Task: estimate the transition-state theory on HSE06-D3(BJ)//r2SCAN+rVV10 result for WCl5 adsorbed on methyl-functionalized amorphous SiO₂ (model of SiOCH) with 2.8 Si-CH₃/nm² and 1.4 OH/nm² (1.45 nm² cell, gas at 10 Pa) (remark: not checked against measurements; one patch of a glass that a learned potential made; the slab may have a lower form).
Answer: log10 of the equilibrium fractional coverage by the intact molecule at 250 °C, ignoring reactions -4.7

Q: What does transition-state theory on r2SCAN+rVV10 give for HfCl4 adsorbed on a full inhibitor layer of isopropanol (bound by iPrOH → C3H7O* + ½ H2; 4.0 per nm²) on bare tungsten(110) (1.48 nm² cell, gas at 10 Pa) (remark: not checked against measurements; it binds more strongly between the inhibitors; rates may be too high at low temperature; with estimated vibrations)?
A: The log10 of the equilibrium fractional coverage by the intact molecule at 250 °C, ignoring reactions is -9.8.

Task: estimate the transition-state theory on HSE06-D3(BJ)//r2SCAN+rVV10 result for tetrakis(dimethylamido)hafnium adsorbed on β-Si₃N₄(0001) with 6.0 OH/nm² and 6.0 NH/nm² (1.50 nm² cell, gas at 10 Pa) (remark: not checked against measurements; the slab has a lower form).
Answer: log10 of the equilibrium fractional coverage by the intact molecule at 250 °C, ignoring reactions -7.5

Task: estimate the transition-state theory on rev-vdW-DF2//r2SCAN+rVV10 result for bis(ethylcyclopentadienyl)ruthenium adsorbed on a full inhibitor layer of 3-hexyne (bound by hexyne → C6H9* + ½ H2; 3.2 per nm²), less one molecule per cell, on bare Ru(0001) (1.57 nm² cell, gas at 10 Pa) (remark: not checked against measurements; with estimated vibrations).
Answer: log10 of the equilibrium fractional coverage by the intact molecule at 250 °C, ignoring reactions -8.8